DFT results

| Crystal | Case | Method | d(Ge–O) of the new bond in the product [Å] | d(Ge–H) of the new bond in the product [Å] |
|---|---|---|---|---|
| slab of Ge(110) whose top-layer atoms are each capped with one H | etch step (*Ge)(*GeH)2Ge(OH) + H2O(g) → (*GeH)2Ge(OH)2 + *GeH (H2O breaking the Ge-Ge back bond), in-plane cell area of 1.36 nm² | r²SCAN+rVV10 | 1.79 | 1.54 |